First-principles data

With r²SCAN+rVV10, we obtain for CaAgGa2Ge (I4mm) (remark: doubtful: it includes the strain energy of another functional's geometry) an enthalpy of formation of -0.37 eV/atom. With r²SCAN+rVV10, we obtain for AlFBrI (R3m) (remark: doubtful: it includes the strain energy of another functional's geometry) an enthalpy of formation of -1.44 eV/atom.